r2SCAN+U predicts that Ba2CuMoO6 (space group Cmc21, no. 36) (element: Cu) has a binding energy of the most weakly bound Cu atom of 1.60 eV, an effective volume of the most weakly bound Cu atom of -2.5 Å^3 and a change in total magnetic moment of the cell on removing one Cu atom of -3 Bohr magnetons.